Computed values

Within LDA, the (110) surface of Li2AgPd (Fm-3m) (4.2 Å film) is found to have a mean distance to the closest neighbouring atom of 2.630 Å, a film thickness (nucleus to nucleus) of 2.830 Å and a minimum nearest-neighbour distance of 2.623 Å.
the orthorhombic Pb1 Sr1(010) surface (Cmcm) (18.3 Å film) was studied in PBEsol, where its mean distance to the closest neighbouring atom equals 3.274 Å, its film thickness (nucleus to nucleus) equals 15.26 Å and its minimum nearest-neighbour distance equals 3.094 Å.
the fluorite-type SrCl2(110) surface (22.0 Å film) was studied in r2SCAN, where its mean distance to the closest neighbouring atom equals 2.982 Å, its film thickness (nucleus to nucleus) equals 19.92 Å and its minimum nearest-neighbour distance equals 2.877 Å.
Within PBEsol, the tetragonal Mn1 Ni4(110) surface (I4/mmm) (3.4 Å film) (remark: doubtful) is found to have a mean distance to the closest neighbouring atom of 2.305 Å, a film thickness (nucleus to nucleus) of 1.650 Å and a minimum nearest-neighbour distance of 2.145 Å.
Within PBE+D3(BJ), an ultrathin sheet of orthorhombic ordered WS1.5Se0.5 (Pmn21) (1 layer) is found to have a mean distance to the closest neighbouring atom of 2.429 Å, a vertical distance between the top and bottom atoms of 3.311 Å, an a-axis length of 3.189 Å and a lattice constant b of 5.517 Å.
Within PBEsol, the cubic Fe(001) surface (Fm-3m) (8.5 Å film) (remark: doubtful) is found to have a mean distance to the closest neighbouring atom of 2.368 Å, a film thickness (nucleus to nucleus) of 6.707 Å and a minimum nearest-neighbour distance of 2.355 Å.
Within PBEsol, the (010) surface of ZrTi3N4 (C2/m) (7.6 Å film) is found to have a mean distance to the closest neighbouring atom of 2.022 Å, a film thickness (nucleus to nucleus) of 6.071 Å and a minimum nearest-neighbour distance of 1.933 Å.
the rhombohedral Fe1 Ni1(10-10) surface (R-3m) (5.7 Å film) was studied in PBEsol, where its mean distance to the closest neighbouring atom equals 2.413 Å, its film thickness (nucleus to nucleus) equals 4.830 Å and its minimum nearest-neighbour distance equals 2.392 Å.
Within PBE, a sheet of Sb2As2P3I3 is found to have a mean distance to the closest neighbouring atom of 2.634 Å, a vertical distance between the top and bottom atoms of 6.245 Å, an a-axis length of 4.000 Å, a lattice constant b of 9.306 Å, a mean interatomic distance between arsenic and its 3 nearest neighbouring atoms of 2.516 Å and a mean interatomic distance between antimony and its 3 nearest neighbouring atoms of 2.727 Å.
Within PBEsol, the trigonal Bi1 O6 Sb1 Sr1(11-20) surface (P312) (10.9 Å film) is found to have a mean distance to the closest neighbouring atom of 2.041 Å, a film thickness (nucleus to nucleus) of 10.30 Å and a minimum nearest-neighbour distance of 1.851 Å.
Within PBEsol, the monoclinic Ge2 Si2 Ta1 Ti1(100) surface (C2) (6.4 Å film) is found to have a mean distance to the closest neighbouring atom of 2.564 Å, a film thickness (nucleus to nucleus) of 4.684 Å and a minimum nearest-neighbour distance of 2.497 Å.
the monoclinic ordered AlP0.75As0.25(010) surface (Cm) (7.9 Å film) was studied in r2SCAN, where its mean distance to the closest neighbouring atom equals 2.340 Å, its film thickness (nucleus to nucleus) equals 6.477 Å and its minimum nearest-neighbour distance equals 2.311 Å.
The (001) surface of WGe2 (I4/mmm) (16.4 Å film) was studied in PBEsol, where its mean distance to the closest neighbouring atom equals 2.674 Å, its film thickness (nucleus to nucleus) equals 15.06 Å and its minimum nearest-neighbour distance equals 2.657 Å.
Within PBEsol, the (10-10) surface of α-NiS (P63/mmc) (5.9 Å film) is found to have a mean distance to the closest neighbouring atom of 2.274 Å, a film thickness (nucleus to nucleus) of 4.695 Å and a minimum nearest-neighbour distance of 2.254 Å.
A (100) film of RbGaF4 (about 7 Å thick (on the ordered crystal's own axes), with Cl for the outermost F) was studied in LDA (remark: doubtful), where its mean distance to the closest neighbouring atom equals 2.038 Å, its vertical distance between the top and bottom atoms equals 7.579 Å and its distance from a substituted site to the nearest host atom in the film equals 2.265 Å.
the orthorhombic Pt1 Si1 Zr1(001) surface (Pnma) (3.8 Å film) was studied in PBE, where its mean distance to the closest neighbouring atom equals 2.487 Å, its film thickness (nucleus to nucleus) equals 2.218 Å and its minimum nearest-neighbour distance equals 2.351 Å.
the MnP-type RhGe(001) surface (6.5 Å film) was studied in PBE, where its mean distance to the closest neighbouring atom equals 2.461 Å, its film thickness (nucleus to nucleus) equals 5.448 Å and its minimum nearest-neighbour distance equals 2.456 Å.
A (100)-cut slab of In1 Pd2 Sb1 (about 8 Å thick (on the ordered crystal's own axes), with Au for the outermost In) was studied in PBE, where its mean distance to the closest neighbouring atom equals 2.720 Å, its vertical distance between the top and bottom atoms equals 5.457 Å and its distance from a substituted site to the nearest host atom in the film equals 2.817 Å.
Within PBEsol, the rock-salt LuS(001) surface (10.6 Å film) is found to have a mean distance to the closest neighbouring atom of 2.606 Å, a film thickness (nucleus to nucleus) of 8.333 Å and a minimum nearest-neighbour distance of 2.542 Å.
The (110) surface of GaSnTe2 (P4/mmm) (12.2 Å film) was studied in r2SCAN, where its mean distance to the closest neighbouring atom equals 2.943 Å, its film thickness (nucleus to nucleus) equals 9.637 Å and its minimum nearest-neighbour distance equals 2.819 Å.
Within PBEsol, the trigonal Au2 Cu9 Pt1(0001) surface (P-3m1) (6.4 Å film) is found to have a mean distance to the closest neighbouring atom of 2.567 Å, a film thickness (nucleus to nucleus) of 4.430 Å and a minimum nearest-neighbour distance of 2.553 Å.
An ultrathin sheet of rhombohedral Ge1 Sb2 Te4 (R3m) (1 layer) was studied in rev-vdW-DF2, where its mean distance to the closest neighbouring atom equals 2.981 Å, its vertical distance between the top and bottom atoms equals 11.10 Å and its a-axis length equals 4.243 Å.
Within LDA, the (100) surface of TlGaSe2 (I4/mcm) (3.9 Å film) is found to have a mean distance to the closest neighbouring atom of 2.604 Å, a film thickness (nucleus to nucleus) of 2.489 Å and a minimum nearest-neighbour distance of 2.420 Å.
Within PBE, the FeB-type TiSi(100) surface (9.8 Å film) is found to have a mean distance to the closest neighbouring atom of 2.462 Å, a film thickness (nucleus to nucleus) of 8.154 Å and a minimum nearest-neighbour distance of 2.382 Å.